Simulation summary

When Fe6GaBi (P-6m2) (no spin) is calculated with DFT (r2SCAN), the average volume per atom is 12 Å³ per atom. When Na2Be3S4 (P-6m2) (-1.2% biaxial strain in the (0001) plane) is calculated with DFT (PBEsol), the strain perpendicular to the (0001) plane is 0.603 %.